Computed values

We ran r²SCAN on rock-salt TiC in Fm$\bar{3}$m, #225 and found that its formation energy is -1.0 eV/atom. Experimentally, TiC (Fm-3m) has a formation enthalpy of -184.1 kJ/mol, or -0.95401 eV/atom (NaCl type, 298 K).